Relaxed structures from a DFT study of Ru substituting for Al at the coincidence interface of NiAl(110) with N-terminated wurtzite AlN(000-1)

They can include metastable forms and reference structures, such as a clean host or a free molecule. Learned potentials proposed many of the starting structures, and made any amorphous part.

A periodic cell (Al97N44Ni54Ru), relaxed in r2SCAN with the first 38 atoms held:
196
Lattice="0 8.0993 0 -11.4542 0 0 0.2327 -0.3445 24.4566" pbc="T T T"
N -10.831 3.317 20.547
N -6.683 7.758 20.545
N -9.78 0.406 20.621
N -1.451 1.138 20.65
N -4.585 1.871 20.622
N -7.696 2.583 20.568
N -2.509 4.079 20.589
N -5.62 4.825 20.615
N -8.712 5.543 20.612
N -0.382 6.274 20.596
N -3.549 7.023 20.559
Al -2.155 5.847 21.09
Al -3.206 0.655 21.216
Al -6.334 1.389 21.159
Al -9.443 2.183 21.192
Al -1.115 2.923 21.241
Al -10.458 5.036 21.162
Al -5.301 6.611 21.161
Al -0.059 -0.08 21.291
Al -4.247 3.633 21.283
Al -7.349 4.309 21.256
Al -8.4 7.311 21.261
Ni -6.362 7.704 23.45
Ni -9.267 3.592 23.529
Ni -3.523 7.71 23.565
Al -10.706 1.596 23.739
Al -7.821 1.606 23.709
Al -4.938 1.633 23.685
Al -2.098 1.623 23.724
Ni -6.432 3.643 23.675
Ni -0.684 3.629 23.657
Ni -3.584 3.658 23.727
Al -7.819 5.661 23.746
Ni -9.199 7.661 23.707
Ni -0.631 7.693 23.741
Al -10.674 5.668 23.791
Al -4.978 5.652 23.759
Al -2.094 5.662 23.805
Al -10.913 3.972 1.225
Al -8.07 3.972 1.23
Al -8.021 8.028 1.225
Al -5.206 8.04 1.184
Al -2.361 8.036 1.237
Ni -9.475 1.928 1.273
Ni -0.921 1.949 1.299
Ni -6.616 1.976 1.271
Ni -3.782 1.977 1.297
Al -5.21 3.984 1.27
Al -2.34 3.985 1.258
Ni -9.459 6.005 1.329
Ni -6.629 5.989 1.334
Ni -3.794 6.013 1.303
Ni -0.897 6.007 1.307
Al -10.911 8.026 1.27
Ni -6.605 8.026 3.242
Al -10.94 1.954 3.274
Al -8.048 1.951 3.28
Al -5.183 1.952 3.293
Al -2.358 1.954 3.307
Ni -9.496 3.976 3.254
Ni -6.614 3.981 3.323
Ni -3.764 3.981 3.324
Ni -0.924 3.971 3.274
Al -10.94 5.998 3.31
Al -8.054 6.001 3.329
Al -5.186 6.005 3.332
Al -2.343 6.004 3.328
Ni -9.492 8.027 3.293
Ni -3.769 8.027 3.262
Ni -0.932 8.032 3.29
Ni -9.524 1.938 5.245
Al -10.949 -0.073 5.303
Ni -0.942 1.948 5.294
Ni -6.58 1.956 5.271
Al -10.955 3.976 5.296
Al -8.076 3.979 5.294
Ni -9.543 6.005 5.33
Al -8.056 8.017 5.27
Al -5.17 8.023 5.312
Al -2.361 -0.072 5.357
Ni -3.766 1.969 5.359
Al -5.188 3.978 5.367
Al -2.326 3.982 5.373
Ni -6.599 5.972 5.352
Ni -3.755 5.991 5.382
Ni -0.917 6.015 5.364
Al -8.046 1.961 7.182
Ni -6.646 7.995 7.218
Ni -9.515 -0.076 7.299
Ni -0.877 -0.068 7.347
Al -10.967 1.97 7.284
Ni -9.523 3.952 7.264
Ni -6.665 4.015 7.345
Al -8.108 6.001 7.301
Ni -3.764 -0.053 7.44
Al -5.225 1.919 7.421
Al -2.337 1.957 7.402
Ni -3.785 3.986 7.407
Ni -0.882 3.97 7.419
Al -10.918 5.96 7.421
Al -2.31 6.001 7.419
Al -5.187 6.053 7.456
Ni -9.455 1.937 9.077
Al -7.975 0.079 9.238
Ni -6.815 2.177 9.243
Ni -6.799 5.966 9.316
Al -2.24 -0.07 9.39
Al -10.827 -0.039 9.381
Ni -0.8 1.922 9.404
Ni -10.796 3.943 9.401
Al -2.329 3.949 9.415
Al -8.311 4.018 9.422
Al -5.283 4.028 9.396
Ni -9.449 6.162 9.426
Ru -5.392 -0.058 9.497
Ni -3.794 1.954 9.453
Ni -3.657 6.003 9.489
Ni -0.805 5.963 9.495
Ni -3.63 0.015 11.242
Al -5.74 1.647 11.245
Al -10.304 2.193 11.199
Ni -0.666 -0.016 11.3
Ni -0.871 3.647 11.254
Ni -3.962 3.86 11.309
Ni -6.844 4.395 11.285
Al -10.708 5.419 11.292
Al -5.22 6.248 11.308
Al -8.062 6.532 11.297
Al -2.224 5.934 11.421
Al -2.379 1.928 11.51
N -9.527 2.164 12.973
N -8.34 7.263 13.033
N -3.141 0.766 13.131
N -6.259 1.451 13.07
N -0.079 -0.041 13.191
N -1.173 2.908 13.166
N -7.35 4.38 13.174
N -10.482 5.177 13.168
N -5.261 6.577 13.199
N -4.208 3.664 13.259
N -2.148 5.884 13.297
Al -9.772 0.383 13.602
Al -7.724 2.615 13.571
Al -10.857 3.386 13.687
Al -3.523 7.091 13.749
Al -6.623 7.792 13.675
Al -1.383 1.131 13.808
Al -4.546 1.924 13.77
Al -2.498 4.121 13.787
Al -5.607 4.807 13.753
Al -8.715 5.537 13.761
Al -0.405 6.345 13.797
N -9.757 0.388 15.544
N -7.706 2.593 15.533
N -10.813 3.345 15.595
N -8.729 5.55 15.635
N -6.658 7.772 15.585
N -1.437 1.14 15.674
N -4.565 1.869 15.65
N -2.477 4.088 15.686
N -5.611 4.814 15.654
N -0.39 6.292 15.683
N -3.529 7.054 15.654
Al -0.037 -0.044 16.22
Al -3.188 0.699 16.25
Al -6.328 1.427 16.178
Al -9.431 2.14 16.158
Al -1.102 2.903 16.23
Al -4.233 3.636 16.227
Al -7.356 4.342 16.185
Al -10.469 5.096 16.221
Al -2.149 5.853 16.23
Al -5.285 6.58 16.195
Al -8.397 7.316 16.188
N -0.062 -0.02 18.122
N -3.194 0.723 18.14
N -6.325 1.446 18.084
N -9.442 2.165 18.068
N -1.114 2.913 18.118
N -4.248 3.653 18.123
N -7.364 4.375 18.094
N -10.471 5.115 18.116
N -2.153 5.869 18.133
N -5.293 6.599 18.097
N -8.416 7.332 18.089
Al -9.777 0.422 18.712
Al -1.443 1.163 18.733
Al -4.584 1.903 18.707
Al -7.705 2.623 18.669
Al -10.819 3.351 18.666
Al -2.501 4.097 18.691
Al -5.625 4.838 18.7
Al -8.723 5.572 18.698
Al -0.391 6.315 18.689
Al -3.548 7.056 18.668
Al -6.674 7.786 18.655

A periodic cell (Al97N44Ni54Ru), relaxed in r2SCAN with the first 38 atoms held:
196
Lattice="0 8.0993 0 -11.4542 0 0 0.2327 -0.3445 24.4566" pbc="T T T"
N -10.831 3.317 20.547
N -6.683 7.758 20.545
N -9.78 0.406 20.621
N -1.451 1.138 20.65
N -4.585 1.871 20.622
N -7.696 2.583 20.568
N -2.509 4.079 20.589
N -5.62 4.825 20.615
N -8.712 5.543 20.612
N -0.382 6.274 20.596
N -3.549 7.023 20.559
Al -2.155 5.847 21.09
Al -3.206 0.655 21.216
Al -6.334 1.389 21.159
Al -9.443 2.183 21.192
Al -1.115 2.923 21.241
Al -10.458 5.036 21.162
Al -5.301 6.611 21.161
Al -0.059 -0.08 21.291
Al -4.247 3.633 21.283
Al -7.349 4.309 21.256
Al -8.4 7.311 21.261
Ni -6.362 7.704 23.45
Ni -9.267 3.592 23.529
Ni -3.523 7.71 23.565
Al -10.706 1.596 23.739
Al -7.821 1.606 23.709
Al -4.938 1.633 23.685
Al -2.098 1.623 23.724
Ni -6.432 3.643 23.675
Ni -0.684 3.629 23.657
Ni -3.584 3.658 23.727
Al -7.819 5.661 23.746
Ni -9.199 7.661 23.707
Ni -0.631 7.693 23.741
Al -10.674 5.668 23.791
Al -4.978 5.652 23.759
Al -2.094 5.662 23.805
Al -10.922 3.965 1.228
Al -8.079 3.966 1.228
Al -8.026 8.021 1.225
Al -5.215 8.035 1.179
Al -2.366 8.029 1.23
Ni -9.485 1.921 1.27
Ni -0.922 1.941 1.291
Ni -6.621 1.97 1.272
Ni -3.783 1.97 1.294
Al -5.21 3.978 1.271
Al -2.341 3.978 1.261
Ni -9.468 5.997 1.329
Ni -6.633 5.982 1.34
Ni -3.797 6.005 1.302
Ni -0.9 5.999 1.3
Al -10.913 8.018 1.265
Ni -3.783 8.014 3.242
Al -10.96 1.939 3.28
Al -8.067 1.935 3.267
Al -5.185 1.94 3.288
Al -2.354 1.938 3.304
Ni -9.517 3.959 3.256
Ni -6.627 3.966 3.309
Ni -3.762 3.965 3.334
Ni -0.933 3.958 3.292
Al -10.955 5.981 3.317
Al -8.071 5.985 3.324
Al -5.188 5.986 3.332
Al -2.347 5.988 3.325
Ni -9.505 8.01 3.288
Ni -6.611 8.013 3.252
Ni -0.937 8.011 3.26
Ni -9.538 1.917 5.236
Ni -6.611 1.93 5.237
Ni -3.756 1.945 5.347
Ni -0.966 1.937 5.333
Al -10.971 3.954 5.311
Al -8.098 3.952 5.284
Ni -6.624 5.944 5.33
Ni -9.552 5.982 5.339
Al -10.965 8.004 5.281
Al -8.063 7.989 5.273
Al -5.193 7.995 5.305
Al -2.371 8.005 5.314
Al -5.194 3.952 5.35
Al -2.339 3.958 5.394
Ni -3.746 5.963 5.388
Ni -0.947 5.986 5.393
Al -8.075 1.908 7.171
Ni -0.898 -0.078 7.261
Al -10.964 1.947 7.285
Al -5.244 1.929 7.315
Ni -9.522 3.93 7.279
Ni -6.704 3.955 7.322
Al -8.105 5.966 7.311
Ni -9.532 7.972 7.269
Ni -6.642 7.956 7.287
Ni -3.816 7.994 7.349
Ni -3.769 3.946 7.425
Ni -0.939 3.931 7.439
Al -10.942 5.911 7.409
Al -5.221 5.954 7.375
Al -2.374 1.858 7.515
Al -2.32 6.024 7.535
Ni -9.46 1.848 9.091
Al -8.089 -0.013 9.232
Ni -6.798 2.002 9.207
Al -5.299 -0.114 9.329
Al -10.946 7.937 9.301
Ni -0.722 1.89 9.392
Ni -10.787 3.842 9.427
Al -8.28 3.922 9.389
Al -5.372 3.97 9.374
Ni -6.774 6.017 9.374
Ni -9.458 6.052 9.421
Ru -2.257 -0.133 9.47
Ni -4.058 1.908 9.455
Al -2.377 3.87 9.466
Ni -0.736 5.777 9.543
Ni -3.86 5.925 9.485
Al -10.296 2.117 11.245
Ni -3.963 -0.137 11.269
Ni -0.539 0.123 11.333
Al -2.509 1.679 11.312
Al -5.798 1.903 11.291
Ni -0.931 3.446 11.322
Ni -4.015 3.772 11.311
Ni -6.92 4.321 11.297
Al -10.684 5.233 11.314
Al -5.281 5.998 11.337
Al -2.239 6.017 11.334
Al -8.12 6.494 11.316
N -9.496 2.165 13.013
N -8.335 7.261 13.042
N -3.15 0.778 13.092
N -6.25 1.464 13.083
N -0.058 -0.021 13.204
N -7.347 4.384 13.212
N -10.462 5.174 13.185
N -2.134 5.908 13.22
N -5.244 6.592 13.159
N -1.111 2.964 13.254
N -4.203 3.686 13.271
Al -9.754 0.389 13.63
Al -7.718 2.619 13.609
Al -10.819 3.391 13.734
Al -3.496 7.1 13.737
Al -6.617 7.801 13.66
Al -1.383 1.182 13.769
Al -4.521 1.937 13.767
Al -2.474 4.142 13.762
Al -5.603 4.809 13.781
Al -8.708 5.546 13.786
Al -0.396 6.353 13.776
N -9.744 0.393 15.563
N -4.552 1.878 15.649
N -7.691 2.598 15.559
N -10.786 3.353 15.634
N -3.519 7.061 15.637
N -6.644 7.777 15.575
N -1.432 1.148 15.655
N -2.473 4.11 15.674
N -5.603 4.83 15.665
N -8.72 5.56 15.653
N -0.386 6.299 15.667
Al -0.037 -0.034 16.209
Al -3.174 0.708 16.242
Al -6.311 1.431 16.182
Al -9.417 2.144 16.181
Al -1.096 2.913 16.212
Al -4.219 3.646 16.224
Al -7.348 4.35 16.199
Al -10.464 5.109 16.232
Al -2.139 5.862 16.23
Al -5.272 6.593 16.2
Al -8.383 7.325 16.197
N -0.059 -0.015 18.116
N -3.188 0.726 18.135
N -6.315 1.448 18.087
N -9.434 2.168 18.084
N -1.112 2.918 18.11
N -4.242 3.658 18.121
N -7.358 4.38 18.103
N -10.469 5.126 18.124
N -2.149 5.876 18.132
N -5.285 6.606 18.098
N -8.406 7.337 18.094
Al -9.774 0.424 18.713
Al -1.438 1.169 18.729
Al -4.577 1.906 18.706
Al -7.697 2.625 18.672
Al -10.818 3.356 18.663
Al -2.495 4.101 18.689
Al -5.617 4.842 18.701
Al -8.718 5.577 18.701
Al -0.388 6.323 18.691
Al -3.541 7.062 18.67
Al -6.666 7.79 18.659

A periodic cell (Al97N44Ni54Ru), relaxed in r2SCAN with the first 38 atoms held:
196
Lattice="0 8.0993 0 -11.4542 0 0 0.2327 -0.3445 24.4566" pbc="T T T"
N -10.831 3.317 20.547
N -6.683 7.758 20.545
N -9.78 0.406 20.621
N -1.451 1.138 20.65
N -4.585 1.871 20.622
N -7.696 2.583 20.568
N -2.509 4.079 20.589
N -5.62 4.825 20.615
N -8.712 5.543 20.612
N -0.382 6.274 20.596
N -3.549 7.023 20.559
Al -2.155 5.847 21.09
Al -3.206 0.655 21.216
Al -6.334 1.389 21.159
Al -9.443 2.183 21.192
Al -1.115 2.923 21.241
Al -10.458 5.036 21.162
Al -5.301 6.611 21.161
Al -0.059 -0.08 21.291
Al -4.247 3.633 21.283
Al -7.349 4.309 21.256
Al -8.4 7.311 21.261
Ni -6.362 7.704 23.45
Ni -9.267 3.592 23.529
Ni -3.523 7.71 23.565
Al -10.706 1.596 23.739
Al -7.821 1.606 23.709
Al -4.938 1.633 23.685
Al -2.098 1.623 23.724
Ni -6.432 3.643 23.675
Ni -0.684 3.629 23.657
Ni -3.584 3.658 23.727
Al -7.819 5.661 23.746
Ni -9.199 7.661 23.707
Ni -0.631 7.693 23.741
Al -10.674 5.668 23.791
Al -4.978 5.652 23.759
Al -2.094 5.662 23.805
Al -10.909 3.973 1.227
Al -8.071 3.974 1.231
Al -8.021 8.031 1.225
Al -5.205 8.044 1.184
Al -2.359 8.038 1.237
Ni -9.474 1.931 1.269
Ni -0.913 1.95 1.3
Ni -6.619 1.978 1.267
Ni -3.781 1.98 1.3
Al -5.212 3.987 1.27
Al -2.335 3.987 1.257
Ni -9.46 6.004 1.323
Ni -6.63 5.993 1.332
Ni -3.794 6.016 1.305
Ni -0.89 6.01 1.305
Al -10.909 8.028 1.269
Ni -6.607 8.037 3.245
Al -10.933 1.961 3.282
Al -8.055 1.96 3.279
Al -5.186 1.961 3.287
Al -2.343 1.961 3.299
Ni -9.496 3.988 3.267
Ni -6.622 3.994 3.321
Ni -3.759 3.986 3.318
Ni -0.912 3.978 3.277
Al -10.93 6.007 3.317
Al -8.058 6.011 3.325
Al -5.191 6.013 3.328
Al -2.334 6.009 3.312
Ni -9.491 8.033 3.285
Ni -3.768 8.036 3.268
Ni -0.922 8.036 3.288
Al -10.945 -0.063 5.305
Al -8.049 -0.071 5.27
Al -5.173 -0.071 5.313
Ni -9.524 1.96 5.265
Ni -6.59 1.966 5.261
Ni -3.747 1.973 5.322
Ni -0.934 1.959 5.306
Al -10.952 3.99 5.311
Al -8.078 3.988 5.305
Al -5.18 3.989 5.347
Ni -9.519 6.011 5.348
Ni -3.735 6.003 5.344
Al -2.348 -0.063 5.353
Al -2.319 3.989 5.367
Ni -6.622 5.983 5.351
Ni -0.92 6.029 5.352
Al -8.04 1.935 7.19
Ni -9.533 -0.065 7.258
Ni -6.595 -0.102 7.255
Al -10.96 1.989 7.311
Al -5.21 1.971 7.332
Ni -9.505 3.994 7.289
Ni -6.669 4.02 7.331
Ni -3.774 -0.054 7.429
Ni -0.876 -0.06 7.369
Al -2.345 1.944 7.406
Ni -3.753 3.982 7.408
Ni -0.906 3.969 7.436
Al -10.938 5.968 7.402
Al -5.177 6.005 7.373
Al -2.318 6.007 7.416
Al -8.089 6.069 7.375
Ni -9.417 1.983 9.088
Ni -6.781 2.16 9.218
Al -10.723 -0.064 9.4
Al -2.24 -0.095 9.391
Al -5.376 -0.048 9.377
Ru -8.03 0.065 9.369
Ni -3.914 1.926 9.449
Ni -0.819 1.866 9.41
Ni -10.844 3.898 9.416
Al -2.34 3.92 9.427
Al -8.269 4.013 9.408
Al -5.275 4.017 9.369
Ni -9.503 6.011 9.413
Ni -6.693 5.967 9.364
Ni -3.741 6.016 9.471
Ni -0.817 5.962 9.492
Ni -3.742 -0.097 11.18
Al -10.303 2.134 11.214
Ni -0.646 -0.006 11.287
Al -5.808 1.882 11.28
Ni -0.922 3.522 11.29
Ni -3.979 3.809 11.312
Ni -6.87 4.364 11.283
Al -10.746 5.32 11.3
Al -5.21 6.081 11.348
Al -8.128 6.739 11.256
Al -2.253 5.879 11.405
Al -2.496 1.837 11.458
N -9.533 2.156 12.991
N -3.157 0.762 13.089
N -6.262 1.451 13.075
N -8.362 7.266 13.062
N -0.089 -0.043 13.18
N -1.161 2.921 13.218
N -7.355 4.363 13.183
N -10.488 5.166 13.168
N -5.274 6.573 13.188
N -4.214 3.664 13.277
N -2.155 5.88 13.282
Al -9.785 0.381 13.624
Al -7.737 2.607 13.59
Al -10.854 3.38 13.707
Al -8.717 5.532 13.742
Al -3.526 7.088 13.734
Al -6.636 7.792 13.671
Al -1.392 1.141 13.792
Al -4.548 1.918 13.772
Al -2.498 4.117 13.793
Al -5.623 4.794 13.773
Al -0.411 6.34 13.788
N -7.71 2.586 15.545
N -9.767 0.386 15.556
N -10.81 3.343 15.612
N -8.734 5.546 15.627
N -3.535 7.054 15.641
N -6.66 7.77 15.582
N -1.445 1.135 15.665
N -4.566 1.865 15.651
N -2.484 4.09 15.692
N -5.617 4.813 15.664
N -0.396 6.29 15.676
Al -0.047 -0.047 16.22
Al -3.191 0.696 16.249
Al -6.33 1.422 16.182
Al -9.435 2.137 16.17
Al -1.106 2.9 16.225
Al -4.236 3.634 16.23
Al -7.365 4.341 16.188
Al -10.471 5.096 16.221
Al -2.153 5.853 16.229
Al -5.288 6.58 16.196
Al -8.402 7.311 16.184
N -0.066 -0.021 18.122
N -3.196 0.721 18.139
N -6.325 1.444 18.086
N -9.443 2.163 18.076
N -1.117 2.911 18.116
N -4.251 3.651 18.125
N -7.368 4.374 18.097
N -10.474 5.117 18.117
N -2.156 5.87 18.132
N -5.294 6.599 18.097
N -8.417 7.33 18.087
Al -9.779 0.419 18.712
Al -1.445 1.162 18.733
Al -4.586 1.901 18.708
Al -7.706 2.621 18.67
Al -10.823 3.351 18.665
Al -2.503 4.096 18.69
Al -5.627 4.837 18.7
Al -8.726 5.571 18.698
Al -0.394 6.315 18.689
Al -3.549 7.056 18.669
Al -6.676 7.784 18.656

A periodic cell (Al97N44Ni54Ru), relaxed in r2SCAN with the first 38 atoms held:
196
Lattice="0 8.0993 0 -11.4542 0 0 0.2327 -0.3445 24.4566" pbc="T T T"
N -10.831 3.317 20.547
N -6.683 7.758 20.545
N -9.78 0.406 20.621
N -1.451 1.138 20.65
N -4.585 1.871 20.622
N -7.696 2.583 20.568
N -2.509 4.079 20.589
N -5.62 4.825 20.615
N -8.712 5.543 20.612
N -0.382 6.274 20.596
N -3.549 7.023 20.559
Al -2.155 5.847 21.09
Al -3.206 0.655 21.216
Al -6.334 1.389 21.159
Al -9.443 2.183 21.192
Al -1.115 2.923 21.241
Al -10.458 5.036 21.162
Al -5.301 6.611 21.161
Al -0.059 -0.08 21.291
Al -4.247 3.633 21.283
Al -7.349 4.309 21.256
Al -8.4 7.311 21.261
Ni -6.362 7.704 23.45
Ni -9.267 3.592 23.529
Ni -3.523 7.71 23.565
Al -10.706 1.596 23.739
Al -7.821 1.606 23.709
Al -4.938 1.633 23.685
Al -2.098 1.623 23.724
Ni -6.432 3.643 23.675
Ni -0.684 3.629 23.657
Ni -3.584 3.658 23.727
Al -7.819 5.661 23.746
Ni -9.199 7.661 23.707
Ni -0.631 7.693 23.741
Al -10.674 5.668 23.791
Al -4.978 5.652 23.759
Al -2.094 5.662 23.805
Al -10.914 3.963 1.225
Al -8.073 3.963 1.226
Al -8.019 8.017 1.226
Al -5.21 8.032 1.184
Al -2.364 8.026 1.231
Ni -9.475 1.919 1.267
Ni -0.919 1.937 1.293
Ni -6.618 1.966 1.259
Ni -3.784 1.969 1.287
Al -5.21 3.977 1.266
Al -2.336 3.977 1.254
Ni -9.458 5.993 1.328
Ni -6.629 5.984 1.338
Ni -3.796 6.007 1.305
Ni -0.897 5.998 1.307
Al -10.907 8.014 1.265
Al -10.942 1.929 3.264
Al -8.053 1.924 3.271
Al -5.186 1.928 3.277
Al -2.349 1.929 3.288
Ni -9.497 3.949 3.257
Ni -0.925 3.949 3.283
Ni -6.621 3.956 3.3
Ni -3.759 3.956 3.313
Al -10.935 5.97 3.31
Al -8.054 5.975 3.334
Al -5.188 5.978 3.336
Al -2.348 5.977 3.326
Ni -9.487 8 3.283
Ni -6.607 8.002 3.264
Ni -3.774 8.006 3.256
Ni -0.929 8 3.266
Ni -9.541 1.895 5.232
Ni -6.589 1.891 5.251
Ni -3.744 1.906 5.312
Ni -0.94 1.907 5.284
Al -10.958 3.938 5.305
Al -8.09 3.938 5.274
Al -5.178 3.931 5.331
Ni -9.537 5.964 5.346
Al -10.958 7.984 5.279
Al -8.053 7.967 5.283
Al -5.17 7.974 5.315
Al -2.352 7.979 5.325
Al -2.327 3.939 5.38
Ni -6.594 5.945 5.377
Ni -3.76 5.944 5.398
Ni -0.919 5.972 5.354
Al -8.079 1.883 7.152
Ni -6.698 3.889 7.235
Al -10.972 1.932 7.283
Al -5.173 1.941 7.326
Ni -9.516 3.915 7.283
Al -8.084 5.959 7.333
Ni -9.56 7.964 7.259
Ni -6.584 7.954 7.294
Ni -0.898 7.991 7.324
Al -2.346 1.905 7.393
Ni -3.762 3.934 7.413
Ni -0.891 3.918 7.445
Al -10.932 5.905 7.412
Al -2.305 5.951 7.422
Ni -3.762 7.964 7.389
Al -5.221 5.891 7.501
Ni -9.455 1.9 9.082
Ni -6.731 1.938 9.108
Al -8.092 0.018 9.205
Al -8.156 3.937 9.348
Al -10.847 -0.091 9.356
Al -5.269 -0.076 9.382
Al -2.225 -0.102 9.384
Ni -3.884 1.91 9.444
Ni -0.823 1.878 9.395
Ni -10.782 3.876 9.422
Al -2.374 3.907 9.416
Ni -9.485 6.053 9.417
Ru -5.428 4.03 9.454
Ni -0.789 5.916 9.51
Ni -3.656 6.026 9.496
Ni -6.814 6.142 9.467
Ni -3.678 -0.116 11.205
Al -5.758 2.053 11.235
Al -10.326 2.163 11.218
Ni -0.645 0.026 11.302
Ni -0.922 3.562 11.28
Ni -3.932 3.806 11.32
Al -10.711 5.304 11.314
Al -5.202 6.059 11.315
Al -8.183 6.607 11.33
Ni -7.011 4.512 11.364
Al -2.213 5.875 11.426
Al -2.466 1.848 11.459
N -6.256 1.496 13.015
N -9.527 2.176 12.99
N -3.151 0.774 13.088
N -8.364 7.303 13.067
N -0.085 -0.029 13.192
N -1.144 2.932 13.22
N -7.368 4.398 13.239
N -10.48 5.184 13.192
N -5.26 6.583 13.166
N -4.197 3.684 13.29
N -2.14 5.891 13.299
Al -9.786 0.407 13.631
Al -7.736 2.626 13.594
Al -6.619 7.823 13.636
Al -10.845 3.397 13.717
Al -3.518 7.095 13.735
Al -1.387 1.155 13.797
Al -4.542 1.935 13.758
Al -2.482 4.126 13.799
Al -5.61 4.818 13.783
Al -8.724 5.565 13.785
Al -0.402 6.356 13.802
N -7.703 2.598 15.546
N -9.764 0.403 15.562
N -4.565 1.876 15.641
N -10.803 3.357 15.621
N -3.531 7.065 15.641
N -6.652 7.788 15.56
N -1.442 1.147 15.669
N -2.475 4.099 15.699
N -5.61 4.828 15.669
N -8.732 5.568 15.655
N -0.39 6.304 15.688
Al -0.044 -0.033 16.226
Al -3.189 0.707 16.247
Al -6.323 1.434 16.18
Al -9.429 2.151 16.176
Al -1.1 2.911 16.23
Al -4.229 3.644 16.227
Al -7.359 4.354 16.191
Al -10.47 5.111 16.235
Al -2.149 5.864 16.232
Al -5.285 6.597 16.194
Al -8.393 7.334 16.188
N -0.063 -0.013 18.126
N -3.195 0.728 18.138
N -6.322 1.45 18.084
N -9.439 2.171 18.08
N -1.114 2.917 18.121
N -4.248 3.657 18.123
N -7.364 4.381 18.098
N -10.473 5.124 18.126
N -2.155 5.878 18.134
N -5.293 6.608 18.096
N -8.411 7.341 18.089
Al -9.776 0.427 18.714
Al -1.444 1.168 18.735
Al -4.583 1.907 18.709
Al -7.702 2.628 18.671
Al -10.82 3.357 18.668
Al -2.501 4.102 18.69
Al -5.624 4.844 18.698
Al -8.722 5.58 18.698
Al -0.393 6.322 18.692
Al -3.548 7.063 18.669
Al -6.672 7.792 18.659
